Relaxed structures from a DFT study of O on As's site at the As core of the Frank partial of vacancy type in GaAs (F-43m)

They can include metastable forms and reference structures, such as a clean host or a free molecule. Learned potentials proposed many of the starting structures, and made any amorphous part.

The defect in the dipole's cell (As307Ga308O, charge +2, net moment 0.9 μB), relaxed in r2SCAN:
616
Lattice="21.3215 -21.2769 -1.8854 20.0624 21.2769 1.9412 0 0 16.0337" pbc="T T T"
Ga 10.267 -3.611 -0.078
Ga 26.279 -11.041 0.044
As 26.286 -8.585 0.039
As 19.373 -8.488 0.049
Ga 21.696 -7.748 0.047
Ga 28.537 -7.629 0.024
Ga 7.861 -6.631 0.035
As 21.707 -5.303 0.041
As 28.515 -5.219 0.028
Ga 24.009 -4.541 0.038
Ga 17.181 -4.31 0.043
As 7.907 -4.16 0.019
Ga 30.557 -3.891 0.043
Ga 3.347 -2.953 0.03
As 24.106 -2.107 0.034
Ga 29.551 -1.703 0.035
Ga 26.372 -1.226 0.025
As 3.487 -0.467 0.043
As 19.104 -18.337 0.093
Ga 21.49 -17.575 0.099
As 21.576 -15.112 0.075
Ga 23.93 -14.333 0.072
Ga 16.939 -14.087 0.073
As 23.961 -11.872 0.055
As 16.993 -11.617 0.059
Ga 19.34 -10.938 0.059
Ga 12.429 -10.382 0.067
As 12.44 -7.921 0.07
As 33.073 -7.482 0.053
Ga 14.796 -7.324 0.054
Ga 35.273 -6.273 0.066
As 14.818 -4.87 0.054
As 35.279 -3.744 0.059
Ga 37.635 -2.852 0.061
As 17.233 -1.89 0.059
Ga 19.554 -1.16 0.055
As 37.706 -0.355 0.052
As 12.645 1.886 0.246
Ga 9.487 7.503 1.882
As 9.55 9.97 1.923
Ga 11.69 11.303 1.946
Ga 29.685 -10.646 2.041
As 22.836 -8.582 2.049
As 15.915 -8.236 2.047
As 29.761 -8.183 2.046
Ga 25.146 -7.767 2.043
As 8.965 -7.535 2.048
Ga 11.314 -6.928 2.042
As 25.151 -5.317 2.039
As 18.29 -5.17 2.044
As 11.319 -4.428 2.028
Ga 20.608 -4.447 2.044
Ga 27.412 -4.395 2.03
As 31.89 -4.29 2.048
Ga 13.683 -3.904 2.027
As 4.502 -3.83 2.03
Ga 6.89 -3.158 2.026
As 20.688 -2.01 2.042
As 27.733 -1.964 2.031
As 13.604 -1.429 1.976
Ga 22.999 -1.245 2.04
Ga 16.05 -1.045 2.029
As 7.163 -0.646 2.012
As 34.064 -0.308 2.044
Ga 4.802 0.32 2.019
Ga 31.876 0.995 2.032
As 22.993 1.182 2.041
Ga 25.304 1.957 2.034
As 4.986 2.817 2.037
As 32.158 3.48 2.023
Ga 34.541 4.038 2.024
As 25.309 4.365 2.028
Ga 27.654 4.937 2.023
Ga 20.834 5.306 2.044
As 7.357 6.163 1.974
As 34.648 6.528 2.01
As 27.728 7.371 2.008
As 14.1 7.632 1.953
As 20.843 7.744 2.006
Ga 30.106 7.878 2.008
Ga 23.161 8.485 2.006
Ga 16.344 8.577 1.985
As 30.125 10.339 1.996
As 23.186 10.928 1.988
As 16.307 11.016 1.968
Ga 25.527 11.612 1.99
Ga 18.613 11.865 1.977
As 25.559 14.06 1.976
As 18.634 14.32 1.964
Ga 20.974 15.106 1.971
As 21.039 17.566 1.962
As 22.681 -18.404 2.109
Ga 17.935 -17.483 2.095
As 25.111 -15.147 2.078
As 18.056 -15.001 2.077
Ga 20.416 -14.27 2.078
Ga 27.448 -14.291 2.057
As 20.472 -11.807 2.063
As 27.467 -11.793 2.055
As 13.543 -11.319 2.06
Ga 22.807 -11.04 2.059
Ga 15.892 -10.694 2.06
Ga 18.266 -7.608 2.05
Ga 31.893 -6.801 2.055
Ga 34.054 -2.941 2.054
Ga 38.945 0.458 2.054
As 16.104 1.343 2.107
Ga 18.422 2.106 2.077
Ga 7.405 3.589 2.092
As 18.536 4.528 2.064
Ga 14.014 5.245 2.124
As 11.652 4.576 2.579
As 10.877 6.725 3.738
Ga 12.89 8.207 3.944
Ga 12.437 -10.371 4.047
As 12.444 -7.909 4.022
Ga 28.513 -7.595 4.039
Ga 14.798 -7.314 4.034
As 21.71 -5.304 4.047
As 28.502 -5.196 4.042
As 14.816 -4.855 4.008
Ga 24.014 -4.544 4.045
Ga 17.182 -4.301 4.041
Ga 30.556 -3.889 4.048
Ga 3.347 -2.956 4.026
As 24.108 -2.11 4.045
As 17.23 -1.881 4.016
Ga 29.551 -1.701 4.022
Ga 19.553 -1.159 4.028
Ga 26.375 -1.232 4.044
As 3.498 -0.473 4
Ga 1.156 0.4 3.997
As 30.536 0.499 4.04
Ga 35.356 0.516 4.039
As 26.403 1.15 4.046
O 12.9 1.481 4.034
Ga 21.858 2.025 4.034
As 35.616 3.051 4.032
Ga 3.75 3.653 4.009
As 28.74 4.124 4.045
As 21.927 4.458 4.045
Ga 31.128 4.486 4.039
Ga 24.235 5.201 4.048
As 31.211 6.948 4.016
Ga 33.574 7.494 4.015
As 24.279 7.632 4.007
As 17.415 7.74 4.01
Ga 26.619 8.291 3.991
Ga 19.721 8.569 4.011
As 12.892 10.655 3.953
As 26.648 10.727 3.987
As 19.74 11.021 3.987
Ga 29.022 11.275 3.997
Ga 15.125 11.751 3.971
Ga 22.07 11.794 3.99
As 15.144 14.232 3.957
As 22.115 14.252 3.977
Ga 24.469 14.973 3.982
Ga 17.461 15.124 3.965
As 17.497 17.595 3.954
Ga 19.865 18.401 3.96
As 19.963 20.879 3.951
As 19.105 -18.339 4.103
Ga 21.492 -17.579 4.111
As 21.574 -15.115 4.086
Ga 23.927 -14.337 4.082
Ga 16.939 -14.093 4.078
As 23.954 -11.874 4.067
As 16.994 -11.623 4.062
Ga 26.266 -11.041 4.057
Ga 19.341 -10.94 4.064
As 26.278 -8.583 4.051
As 19.375 -8.489 4.053
Ga 21.699 -7.75 4.053
As 33.076 -7.488 4.055
Ga 7.874 -6.594 4.053
Ga 35.274 -6.271 4.068
As 7.929 -4.108 4.059
As 35.278 -3.743 4.057
Ga 10.302 -3.559 4.126
Ga 37.634 -2.85 4.068
Ga 12.707 -0.434 4.093
As 37.705 -0.353 4.056
Ga 8.22 0.132 4.136
As 19.549 1.272 4.059
Ga 14.789 2.039 4.063
As 8.716 2.576 4.075
As 15.092 4.433 4.12
Ga 17.393 5.297 4.064
Ga 11.414 2.795 4.318
As 10.382 -1.099 4.751
Ga 28.617 1.832 4.798
Ga 9.542 7.297 5.833
As 7.34 6.133 5.921
As 9.602 9.845 5.856
Ga 11.687 11.291 5.944
As 27.482 -11.81 6.049
Ga 29.711 -10.685 5.978
As 15.909 -8.244 6.034
As 29.773 -8.207 6.015
Ga 11.354 -7.063 6.05
As 18.284 -5.178 6.042
As 11.405 -4.625 6.034
Ga 20.602 -4.452 6.047
Ga 13.735 -3.975 6.022
As 4.467 -3.839 6.038
As 20.658 -2.017 6.041
As 27.752 -1.96 6.045
As 13.856 -1.517 6.001
Ga 22.975 -1.255 6.042
Ga 4.658 0.345 6.029
Ga 31.935 0.873 6.041
As 22.939 1.172 6.038
Ga 25.224 1.915 6.036
Ga 18.4 2.117 6.046
As 4.983 2.822 5.999
As 32.155 3.416 6.03
Ga 7.428 3.588 6.004
Ga 34.527 4.028 6.034
As 25.351 4.345 6.032
Ga 27.681 5.069 6.027
Ga 20.819 5.303 6.044
As 34.646 6.52 6.022
As 13.997 7.505 5.993
As 27.715 7.468 6.014
As 20.863 7.743 6.009
Ga 30.111 7.897 6.013
Ga 16.256 8.512 6.008
Ga 23.179 8.494 6.008
As 30.133 10.354 6.002
As 23.197 10.937 5.994
As 16.282 10.971 5.981
Ga 25.543 11.608 5.996
Ga 18.593 11.842 5.986
As 25.577 14.066 5.988
As 18.624 14.304 5.972
Ga 20.967 15.098 5.976
As 21.038 17.561 5.964
As 22.699 -18.401 6.115
Ga 17.932 -17.483 6.102
As 25.128 -15.146 6.084
As 18.053 -15.001 6.085
Ga 20.413 -14.27 6.085
Ga 27.48 -14.314 6.066
As 20.47 -11.806 6.071
As 13.533 -11.298 6.065
Ga 22.804 -11.038 6.068
Ga 15.89 -10.7 6.058
As 22.836 -8.581 6.059
Ga 25.145 -7.763 6.055
As 8.973 -7.552 6.051
Ga 18.262 -7.615 6.052
Ga 31.891 -6.798 6.051
As 25.152 -5.313 6.051
Ga 27.413 -4.388 6.05
As 31.889 -4.283 6.053
Ga 6.83 -3.151 6.059
Ga 34.069 -2.955 6.061
Ga 16.215 -1.038 6.06
As 6.919 -0.624 6.08
As 34.125 -0.338 6.052
Ga 38.953 0.456 6.061
As 16.063 1.364 6.074
As 18.513 4.538 6.08
Ga 13.977 5.069 6.178
As 12.112 3.467 6.587
As 10.379 -1.155 7.288
Ga 28.618 1.833 7.27
Ga 10.272 -3.599 7.939
As 10.688 6.861 7.905
Ga 28.539 -7.63 8.039
Ga 14.807 -7.362 8.039
As 28.515 -5.219 8.046
As 14.836 -4.919 8.014
As 7.913 -4.154 8.037
Ga 3.347 -2.95 8.043
As 24.108 -2.108 8.044
Ga 26.374 -1.228 8.037
Ga 12.715 -0.612 7.963
Ga 8.329 0.209 7.96
Ga 1.151 0.404 8.035
As 30.533 0.499 8.04
As 26.405 1.154 8.029
As 19.565 1.263 8.031
Ga 21.868 2.022 8.045
As 35.615 3.048 8.039
Ga 3.782 3.657 8.005
As 28.742 4.129 8.013
As 21.929 4.456 8.042
Ga 31.13 4.487 8.019
Ga 24.237 5.199 8.017
As 31.211 6.949 8.016
Ga 33.572 7.507 8.018
As 24.275 7.63 8.017
As 17.463 7.793 8.005
Ga 12.831 8.197 7.982
Ga 26.616 8.285 8.034
Ga 19.759 8.597 8.006
As 12.87 10.653 7.961
As 26.642 10.721 8.011
As 19.756 11.04 7.992
Ga 29.014 11.264 8.004
Ga 15.11 11.753 7.975
Ga 22.081 11.803 7.995
As 15.139 14.238 7.964
As 22.113 14.256 7.983
Ga 24.462 14.969 7.985
Ga 17.46 15.127 7.971
As 17.5 17.599 7.96
Ga 19.873 18.405 7.967
As 19.988 20.883 7.957
As 19.104 -18.336 8.108
Ga 21.492 -17.573 8.11
As 21.575 -15.111 8.091
Ga 23.929 -14.333 8.085
Ga 16.941 -14.087 8.086
As 23.962 -11.871 8.071
As 16.992 -11.617 8.068
Ga 26.28 -11.04 8.057
Ga 19.341 -10.94 8.073
Ga 12.429 -10.386 8.08
As 26.287 -8.585 8.055
As 19.373 -8.49 8.059
As 12.441 -7.923 8.079
Ga 21.697 -7.75 8.06
As 33.068 -7.465 8.066
Ga 7.866 -6.628 8.053
Ga 35.272 -6.265 8.08
As 21.707 -5.304 8.052
Ga 24.011 -4.542 8.052
Ga 17.192 -4.328 8.052
Ga 30.558 -3.892 8.059
As 35.278 -3.739 8.075
Ga 37.636 -2.85 8.077
As 17.256 -1.909 8.071
Ga 29.55 -1.703 8.053
Ga 19.571 -1.168 8.063
As 3.488 -0.464 8.055
As 37.707 -0.353 8.068
Ga 35.357 0.515 8.064
As 8.561 2.832 8.089
Ga 17.444 5.372 8.107
Ga 15.079 2.109 8.19
As 15.184 4.514 8.195
Ga 10.615 4.396 8.295
As 12.697 1.759 8.613
Ga 9.446 7.571 9.859
As 9.527 10.022 9.921
As 11.319 -4.458 10.043
Ga 13.724 -4.085 10.018
As 4.497 -3.829 10.045
Ga 6.884 -3.166 10.042
As 27.732 -1.965 10.05
As 13.698 -1.674 9.984
As 7.158 -0.649 10.026
Ga 4.797 0.32 10.034
Ga 31.873 0.994 10.049
As 23.004 1.182 10.046
Ga 25.312 1.956 10.045
As 4.958 2.822 10.045
As 32.157 3.48 10.04
Ga 34.542 4.037 10.041
As 25.312 4.365 10.04
Ga 27.657 4.935 10.037
As 7.341 6.189 9.985
As 34.648 6.527 10.025
As 27.729 7.371 10.022
As 14.097 7.65 9.976
As 20.857 7.751 10.022
Ga 30.108 7.875 10.022
Ga 23.172 8.491 10.02
Ga 16.346 8.589 10.002
As 30.124 10.336 10.01
As 23.193 10.934 10.004
As 16.308 11.027 9.984
Ga 11.684 11.326 9.956
Ga 25.533 11.616 10.006
Ga 18.616 11.871 9.991
As 25.564 14.065 9.993
As 18.636 14.325 9.979
Ga 20.976 15.11 9.986
As 21.04 17.569 9.977
As 22.671 -18.403 10.125
Ga 17.937 -17.48 10.112
As 25.105 -15.143 10.097
As 18.055 -14.997 10.095
Ga 20.417 -14.269 10.096
Ga 27.438 -14.281 10.077
As 20.471 -11.805 10.08
As 27.464 -11.786 10.075
As 13.541 -11.322 10.075
Ga 22.808 -11.039 10.077
Ga 15.894 -10.702 10.073
Ga 29.681 -10.638 10.064
As 22.834 -8.581 10.067
As 15.916 -8.249 10.056
As 29.76 -8.176 10.068
Ga 25.147 -7.768 10.062
As 8.958 -7.553 10.063
Ga 18.267 -7.62 10.064
Ga 11.307 -6.949 10.056
Ga 31.891 -6.795 10.075
As 25.149 -5.316 10.058
As 18.296 -5.183 10.057
Ga 20.612 -4.452 10.058
Ga 27.413 -4.399 10.051
As 31.888 -4.284 10.067
Ga 34.054 -2.938 10.072
As 20.701 -2.015 10.054
Ga 23.009 -1.246 10.053
Ga 16.094 -1.087 10.058
As 34.064 -0.306 10.061
Ga 38.945 0.46 10.07
As 16.29 1.302 10.098
Ga 18.554 2.098 10.07
Ga 7.349 3.622 10.072
As 18.572 4.527 10.08
Ga 20.858 5.314 10.055
Ga 14.001 5.265 10.192
As 11.575 4.751 10.679
As 12.768 1.518 11.337
As 10.835 6.891 11.738
As 12.443 -7.923 12.039
As 14.836 -4.92 12.043
Ga 3.344 -2.957 12.043
As 17.265 -1.913 12.038
Ga 29.549 -1.702 12.041
Ga 19.579 -1.169 12.047
Ga 12.682 -0.776 12.044
As 3.492 -0.472 12.015
Ga 1.152 0.4 12.014
Ga 15.06 2.111 12.01
As 35.617 3.052 12.05
Ga 3.732 3.659 12.025
As 31.209 6.945 12.033
Ga 33.573 7.491 12.031
As 24.282 7.631 12.024
As 17.446 7.783 12.022
Ga 12.895 8.275 11.955
Ga 26.621 8.287 12.007
Ga 19.746 8.595 12.026
As 12.893 10.703 11.967
As 26.645 10.722 12.004
As 19.751 11.04 12.002
Ga 29.019 11.262 12.013
Ga 15.132 11.773 11.986
Ga 22.079 11.804 12.006
As 15.146 14.248 11.973
As 22.117 14.259 11.992
Ga 24.47 14.974 11.998
Ga 17.465 15.132 11.981
As 17.499 17.6 11.97
Ga 19.866 18.404 11.976
As 19.963 20.882 11.966
As 19.105 -18.337 12.122
Ga 21.491 -17.577 12.133
As 21.573 -15.113 12.106
Ga 23.927 -14.337 12.105
Ga 16.938 -14.088 12.098
As 23.954 -11.873 12.087
As 16.99 -11.617 12.085
Ga 26.268 -11.04 12.082
Ga 19.339 -10.94 12.084
Ga 12.433 -10.38 12.065
As 26.279 -8.583 12.073
As 19.372 -8.489 12.075
Ga 21.696 -7.749 12.072
Ga 28.517 -7.6 12.068
As 33.074 -7.48 12.078
Ga 14.808 -7.358 12.063
Ga 7.852 -6.632 12.068
Ga 35.274 -6.268 12.088
As 21.706 -5.302 12.068
As 28.502 -5.199 12.065
Ga 24.011 -4.542 12.064
Ga 17.193 -4.33 12.061
As 7.89 -4.159 12.068
Ga 30.556 -3.89 12.07
As 35.279 -3.74 12.075
Ga 37.636 -2.849 12.086
As 24.106 -2.107 12.066
Ga 26.374 -1.231 12.063
As 37.706 -0.351 12.073
Ga 8.221 0.1 12.149
As 30.532 0.5 12.058
Ga 35.356 0.517 12.057
As 26.394 1.152 12.069
As 19.608 1.262 12.083
Ga 21.899 2.023 12.056
As 8.544 2.601 12.096
As 28.737 4.122 12.063
As 15.197 4.496 12.128
As 21.942 4.457 12.06
Ga 31.126 4.484 12.056
Ga 24.246 5.201 12.064
Ga 17.463 5.355 12.075
Ga 10.257 -3.642 12.151
Ga 11.026 2.961 12.272
As 10.333 -1.217 12.766
Ga 28.612 1.83 12.82
As 7.33 6.147 13.944
Ga 9.538 7.312 13.867
As 9.6 9.855 13.885
Ga 29.721 -10.704 14.02
As 29.778 -8.221 14.046
As 13.875 -1.594 14.006
Ga 16.222 -1.044 14.049
Ga 4.649 0.339 14.047
As 4.942 2.822 14.027
As 32.154 3.417 14.049
Ga 27.679 5.067 14.047
As 34.645 6.521 14.04
As 13.989 7.508 13.989
As 27.712 7.465 14.033
As 20.868 7.744 14.025
Ga 30.108 7.891 14.032
Ga 16.256 8.515 14.017
Ga 23.18 8.49 14.026
As 30.13 10.347 14.02
As 23.191 10.93 14.012
As 16.281 10.976 13.995
Ga 11.686 11.301 13.969
Ga 25.534 11.593 14.014
Ga 18.594 11.845 14.003
As 25.557 14.045 14.005
As 18.623 14.306 13.988
Ga 20.966 15.099 13.993
As 21.035 17.562 13.981
As 22.696 -18.403 14.141
Ga 17.931 -17.481 14.121
As 25.131 -15.146 14.108
As 18.052 -14.999 14.104
Ga 20.411 -14.269 14.105
Ga 27.484 -14.316 14.099
As 20.469 -11.805 14.091
As 27.484 -11.813 14.075
As 13.532 -11.297 14.085
Ga 22.803 -11.037 14.088
Ga 15.888 -10.694 14.09
As 22.834 -8.579 14.078
As 15.906 -8.238 14.083
Ga 25.143 -7.761 14.074
As 8.966 -7.565 14.069
Ga 18.259 -7.615 14.079
Ga 11.349 -7.083 14.07
Ga 31.892 -6.803 14.077
As 25.149 -5.311 14.069
As 18.283 -5.179 14.075
As 11.404 -4.654 14.058
Ga 20.599 -4.451 14.073
Ga 27.41 -4.387 14.069
As 31.891 -4.287 14.075
Ga 13.744 -4.027 14.051
As 4.458 -3.846 14.055
Ga 6.822 -3.17 14.071
Ga 34.07 -2.956 14.081
As 20.659 -2.016 14.074
As 27.749 -1.958 14.065
Ga 22.975 -1.254 14.068
As 6.906 -0.638 14.088
As 34.124 -0.338 14.069
Ga 38.953 0.457 14.079
Ga 31.934 0.874 14.058
As 22.934 1.174 14.082
As 16.144 1.358 14.068
Ga 25.22 1.915 14.068
Ga 18.457 2.113 14.063
Ga 7.35 3.611 14.055
Ga 34.527 4.029 14.052
As 25.348 4.345 14.055
As 18.545 4.538 14.087
Ga 20.841 5.305 14.061
Ga 14.014 5.07 14.156
As 12.038 3.518 14.488
As 10.359 -1.19 15.284
Ga 28.618 1.834 15.293
Ga 12.68 -0.512 15.834
As 10.701 6.835 15.929
Ga 8.32 0.188 15.964
Ga 3.775 3.657 16.043
As 28.741 4.13 16.033
Ga 31.13 4.488 16.038
Ga 24.232 5.195 16.041
As 31.211 6.95 16.036
Ga 33.571 7.509 16.038
As 24.27 7.625 16.038
As 17.463 7.799 16.015
Ga 12.838 8.185 15.993
Ga 19.759 8.598 16.019
As 12.874 10.645 15.977
As 26.636 10.713 16.03
As 19.753 11.04 16.008
Ga 29.008 11.255 16.024
Ga 15.111 11.749 15.993
Ga 22.078 11.8 16.013
As 15.14 14.235 15.982
As 22.108 14.253 16.001
Ga 24.456 14.962 16.003
Ga 17.461 15.126 15.99
As 17.5 17.598 15.979
Ga 19.873 18.404 15.986
As 19.988 20.883 15.976
Ga 1.151 0.402 16.055
As 30.533 0.5 16.057
Ga 35.357 0.515 16.081
As 26.405 1.155 16.055
As 19.527 1.27 16.094
Ga 21.842 2.022 16.089
Ga 15.051 2.125 16.109
As 8.542 2.813 16.088
As 35.615 3.049 16.057
As 21.923 4.454 16.07
Ga 17.46 5.381 16.097
Ga 26.611 8.279 16.054
As 15.207 4.519 16.171
Ga 10.595 4.354 16.279
